Computed values

Calculations on wurtzite GaN co-doped with Mg (16.7% of cation sites) and Zr (16.7% of cation sites) ((0001) thin film, in-plane biaxial strain -2%, one Ga32Mg8Zr8N48 quasirandom supercell, homogeneous ferroelectric switching along the path through the planar h-BN-like configuration) with r2SCAN+rVV10 yield a transition-state cell volume normalised by the number of cation sites of 23.00 Å3, a c/a at the transition state of 1.589 and a calculated energy band gap (at the transition state) of 2.00 eV.
Calculations on wurtzite AlN with Ca on 16.7% of the cation sites and Zr on 16.7% of the cation sites ((0001) film at -2% biaxial strain, one quasi-random Al32Ca8Zr8N48 cell, lowest unconstrained path found for polarization reversal in 48 formula units) with r2SCAN+rVV10 yield a transition-state cell volume normalised by the number of cation sites of 23.86 Å3, a c/a at the transition state of 1.621 and a calculated energy band gap (at the transition state) of 1.97 eV.
With r2SCAN+rVV10, we obtain for wurtzite GaN co-doped with Ca (16.7% of cation sites) and Sn (16.7% of cation sites) (cell relaxed to zero stress, single Ga32Ca8Sn8N48 SQS, all units switched together via the layered hexagonal phase) a transition-state cell volume normalised by the number of cation sites of 24.79 Å3, a c/a at the transition state of 1.349 and a calculated energy band gap (at the transition state) of 0.80 eV.
Calculations on the polar Pca2₁ phase of Hf0.5Zr0.5O2 with 12.5 cat.% Eu and compensating vacancies on 3.12% of O sites (fully relaxed, one Hf14Zr14Eu4O62 SQS, uniform shift-across (SA) switching path through Pbcm, O passing through the cation planes) with r2SCAN+rVV10 (remark: 4f levels left out) yield a transition-state cell volume normalised by the number of cation sites of 33.94 Å3 and a calculated energy band gap (at the transition state) of 3.69 eV.
Calculations on polar orthorhombic (Pca21) ZrO2 with Ti on 12.5% of the cation sites ((111) film at -2% biaxial strain, one quasi-random Zr28Ti4O64 cell, uniform polarization reversal through the tetragonal structure) with r2SCAN+rVV10 (remark: the tetragonal structure is distorted) yield a transition-state cell volume normalised by the number of cation sites of 33.11 Å3 and a calculated energy band gap (at the transition state) of 3.60 eV.
Calculations on the polar Pca2₁ phase of Hf0.5Zr0.5O2 with 3.12 cat.% Ba and compensating vacancies on 1.56% of O sites (uniform switching with polar-spacer interchange, (111) film, ε_biax = -2%, one quasirandom Zr16Hf15BaO63 cell) with r2SCAN+rVV10 yield a transition-state cell volume normalised by the number of cation sites of 33.78 Å3 and a calculated energy band gap (at the transition state) of 4.30 eV.
Calculations on layered hexagonal GaN alloyed with Ca and Hf (16.7% and 16.7% of the cation sublattice, respectively), flat layers imposed (epitaxially strained to the (0001) plane of the wurtzite phase at +2% biaxial strain, single Ga32Ca8Hf8N48 SQS) with r2SCAN+rVV10 yield a V per cation of 24.33 Å3, a c/a axial ratio of 1.411 and a mean of the two in-plane normal stresses (positive in tension) of -8.2 GPa.
With r2SCAN+rVV10, we obtain for non-polar orthorhombic (Pbcn) Hf0.5Zr0.5O2 with Sn on 6.25% of the cation sites (clamped to the polar phase's (001) plane at -2% biaxial strain, in its own lowest orientation, one quasi-random Hf15Zr15Sn2O64 cell) a V per cation of 36.27 Å3 and a mean of the two in-plane normal stresses (positive in tension) of -2.4 GPa.